First-principles data

KClF2 in R-3m, (11-20) surface, 8.6 Å film
functional: SCAN+rVV10
ionisation energy: 6.73 eV

orthorhombic AsIn2P in Pmn21, orthorhombic, (100) surface plane, 8.5 Å film
functional: DFT-r2SCAN
ionisation energy: 5.28 eV